Sr2GaNbO6 (P4/mmm)
functional: DFT-LDA
remark: doubtful: it includes the strain energy of another functional's geometry
heat of formation: -3.2 eV atom⁻¹

InAuSb2 (P-4m2)
functional: DFT (PBE)
atomic volume: 33 A^3/atom

In2GaAlSe6 (P-6m2)
functional: PBEsol+D3
B_0: 67 GPa

CdZn2SeTe2 (Cm), -1.2% biaxial strain in the (010) plane
functional: DFT (r2SCAN)
atomic volume: 28 A^3/atom